DFT results

* SnSiO4 [Pmma], at 4.5 GPa: PET-MAD-S 1.6 (machine-learned potential) cell volume per atom 21.2 A^3/atom
* SnWO5 [Pm], +1.5% biaxial strain in the (010) plane: PBE (remark: doubtful) hole effective mass (harmonic mean over directions) 2.102 m_e
* AgAuTe [Cmcm]: PBEsol lattice parameter b 8.593 Å, c 7.760 Å, D_calc 9.789 g/cc, average nearest-neighbour interatomic distance 2.693 Å
* cubic indium metal [Pm-3m]: PBE electronic DOS in a window of about ±0.2 eV centered on the Fermi energy 0.560 states/eV per atom, mean Fermi velocity ⟨vF⟩ 13.10 10⁵ m/s